Computed values

1. ZnAgGaTe3 (zinc silver gallium telluride) [Cm, no. 8]: rSCAN (remark: doubtful: it includes the strain energy of another functional's geometry) enthalpy of formation -0.40 eV per atom
2. Ga6SbAs5 [Cm, no. 8]: PET-OMAD-S (machine-learned potential) enthalpy of formation -0.15 eV per atom
3. Ta3Ni [Pm-3n]: PET-OMat-S (machine-learned potential) enthalpy of formation -0.07 eV per atom
4. CsAuZnTe2 (cesium gold zinc telluride) [Cmme, no. 67]: DFT-HSE06 enthalpy of formation -0.72 eV per atom
5. Sr2Ir2GaGe (strontium iridium gallium germanide) [P4mm, no. 99]: DFT-r2SCAN enthalpy of formation -0.63 eV per atom
6. Ca2DyS3 (calcium dysprosium sulfide) [P-3m1, no. 164]: DFT-r2SCAN enthalpy of formation -2.45 eV per atom
7. intermetallic PtAu2Zn3 [P4/mmm, no. 123]: r2SCAN+SOC enthalpy of formation -0.34 eV per atom
8. intermetallic Mg4CuAl [I422, no. 97]: PET-OMat-S (machine-learned potential) enthalpy of formation -0.05 eV per atom